1. amorphous Sb9Te54Se37: r2SCAN+rVV10 E_form 0.043 eV per atom
2. Ni4Ti4Ge7 (I4/mmm, #139): r2SCAN meta-GGA position of the lowest plasmon resonance 19.02 eV, hyperbolic window width 0.00 eV
3. CoV12 (R-3m, #166): r2SCAN+SOC Co orbital moment for magnetization along the c axis 0.033 Bohr magnetons, cobalt orbital moment m_orb for S ∥ a 0.024 Bohr magnetons
4. MnK2Cl2F2 (I4/mmm, #139): r2SCAN+SOC Mn orbital moment for magnetization along the c axis 0.002 Bohr magnetons, μ_orb of Mn (spins ∥ [110]) 0.003 Bohr magnetons
5. La2Pt6Al (P-3m1): r2SCAN meta-GGA electric field gradient V_zz at La 2.35 ×10²¹ V/m², La quadrupolar coupling magnitude 11.7 MHz, highest-frequency La NQR line 2.51 MHz, electric field gradient V_zz at Pt -23.3 ×10²¹ V/m², Pt quadrupolar asymmetry parameter η_Q 0.33
6. Ti2La2O5Se2 (C2/m, #12): r2SCAN meta-GGA rms displacement of La along the a axis at 298 K 0.066 Å, square root of the b-axis mean-square displacement of La at 298 K 0.066 Å, rms displacement of La along c at 298 K 0.092 Å, rms displacement of Ti along the a axis at 298 K 0.073 Å, square root of the b-axis mean-square displacement of Ti at 298 K 0.082 Å, rms displacement of Ti along c at 298 K 0.072 Å
7. Sr3GeO5 (P4/ncc, #130), Sb_{Ge}, in the growth that favours it most: r2SCAN with HSE06 band edges formation energy with the Fermi level at midgap 1.66 eV
8. IrNiCa2Sb2 (Ibam, #72): r2SCAN meta-GGA electric field gradient V_zz at Ir -9.16 ×10²¹ V/m², Ir quadrupolar asymmetry parameter η_Q 0.23, Ir quadrupolar coupling magnitude 181 MHz, highest-frequency Ir NQR line 91.2 MHz
9. Ba7PdB6O18 (R-3, #148), p-type carriers: HSE06+SOC (remark: The holes are so heavy that they may hop rather than move in bands, which the calculation assumes) thermopower at room temperature for a doping level of 1e+18 cm⁻³ 755 μV K⁻¹, thermopower at room temperature for a doping level of 1e+19 cm⁻³ 556 μV K⁻¹, thermopower at room temperature for a doping level of 1e+20 cm⁻³ 357 μV K⁻¹, thermopower at room temperature for a doping level of 1e+21 cm⁻³ 154 μV K⁻¹
10. Cr2Sc2C3 (C2/m, #12): r2SCAN+SOC magnetic anisotropy constant K 0.0004 MJ/m³, magnetocrystalline anisotropy (MCA) 0.0001 meV per magnetic atom
11. AlZnHf (Imma, #74): r2SCAN meta-GGA magnitude of the Hf spin magnetic moment with spin-orbit coupling 0.18 Bohr magnetons
12. Ga3AuPt2Mg3 (P-62m, #189): r2SCAN meta-GGA electric field gradient V_zz at Pt 15.2 ×10²¹ V/m², Pt quadrupolar asymmetry parameter η_Q 0.00
13. ordered SnTe0.2Se0.8 (C2/m, #12), electron transport: HSE06+SOC thermopower at 600 K for a doping level of 1e+21 cm⁻³ -62 μV K⁻¹
14. CrLaPoO6 (P-31c, #163): r2SCAN+SOC μ_orb of Cr (spins ∥ [0.19 0 1]) -0.028 Bohr magnetons
15. AlFeRu2 (P4/mmm, #123): r2SCAN+SOC Ru orbital moment for magnetization along the c axis -0.023 Bohr magnetons
16. AuCu I: r2SCAN meta-GGA electric field gradient V_zz at Au 6.28 ×10²¹ V/m², Au quadrupolar asymmetry parameter η_Q 0.00
17. VMgO3 (Cmcm, #63), V 2p, reference: vanadium, in space group 229: r2SCAN meta-GGA core-level-to-VBM binding energy difference 514.28 eV, core-level ΔE_b 2.18 eV, screening correction to the initial-state core-level shift 0.98 eV
18. Pnma SnS(100) on R-3m Al4C3(0001): r2SCAN+rVV10 with HSE06 band edges (remark: this method missed its lab check) VBO (film − the substrate) -0.04 eV
19. LiHgZn2F8 (Cmmm): r2SCAN shifted to the HSE06 gap α at 589 nm (direct transitions only) 6.5 per μm
20. OsCoCaO6 (P312, #149): r2SCAN+U highest-frequency Co NQR line 2.57 MHz, electric field gradient V_zz at Os -20.0 ×10²¹ V/m², Os quadrupolar asymmetry parameter η_Q 0.13, Os quadrupolar coupling magnitude 415 MHz, highest-frequency Os NQR line 208 MHz
21. CrGdSrO4 (I4mm, #107): r2SCAN meta-GGA T_N 150 K, slowest magnon speed 0.04 km s⁻¹
22. AgCuIn2Te2Se2 (C2): r2SCAN+rVV10 rms displacement of Se along the a axis at 298 K 0.119 Å, square root of the b-axis mean-square displacement of Se at 298 K 0.128 Å, rms displacement of Se along c at 298 K 0.121 Å
23. ZrO2 (Pca21), Ru on Zr's site: HSE06 hybrid DFT (remark: further charges may be stable) E(0/-) - E_VBM 2.64 eV, E_CBM - E(0/-) 2.87 eV, E(-/2-) - E_VBM 3.79 eV, E_CBM - E(-/2-) 1.71 eV, E(2-/4-) - E_VBM 4.59 eV, E_CBM - E(2-/4-) 0.92 eV
24. PtMgCa2Ba (P4/mmm, #123): r2SCAN meta-GGA electric field gradient V_zz at Pt -25.0 ×10²¹ V/m², Pt quadrupolar asymmetry parameter η_Q 0.00